Simulation summary

When the gas-phase dissociative ionization e⁻ + V(iPr)Cl3 → V(iPr)Cl2⁺ + Cl + 2 e⁻ is calculated with r²SCAN-D4//ωB97X-D3(BJ) (remark: not checked against measurements), the thermochemical threshold energy at 0 K is 11.39 eV.
We ran B2GP-PLYP-D3(BJ)//ωB97X-D3(BJ) on the gas-phase dissociative electron attachment e⁻ + AlMe2(GeH3) → AlMe2⁻ + GeH3 (remark: not checked against measurements) and found that its thermochemical threshold energy at 0 K is 2.19 eV.
When the AsBr⁻ + O dissociation channel of electron attachment to an isolated AsOBr molecule is calculated with PBE0-D3(BJ)//ωB97X-D3(BJ) (remark: not checked against measurements), the thermochemical threshold energy at 0 K is 3.60 eV.
When the gas-phase dissociative ionization e⁻ + Ti(NMe2)(OH)3 → Ti(NMe2)(OH)2 + OH⁺ + 2 e⁻ is calculated with r²SCAN-D4//ωB97X-D3(BJ) (remark: not checked against measurements), the thermochemical threshold energy at 0 K is 17.69 eV.